monoclinic Ag2BiNi2V2O8(AsO4) in Cc, no. 9 by r²SCAN+U -> maximum local magnetic moment 1.71 μB, J_s 0.00 T, ferromagnetic stabilization energy relative to the lowest competing magnetic order -7 meV per magnetic atom
Ac4RhH12 in Im-3m by r²SCAN -> maximum local magnetic moment 0.52 μB, J_s 0.00 T, magnitude of the spin polarization at the Fermi level 0.00 %, ferromagnetic stabilization energy relative to the lowest competing magnetic order -27 meV per magnetic atom
TlCuVO4 in Pna21 by r²SCAN+U -> maximum local magnetic moment 0.70 μB, J_s 0.00 T, ferromagnetic stabilization energy relative to the lowest competing magnetic order -4 meV per magnetic atom
hexagonal sodium titanium disulfide in P6_3/mmc, no. 194 by r²SCAN (remark: the magnetic order is undecided) -> maximum local magnetic moment 0.76 μB, J_s 0.00 T, magnitude of the spin polarization at the Fermi level 0.00 %, ferromagnetic stabilization energy relative to the lowest competing magnetic order -2 meV per magnetic atom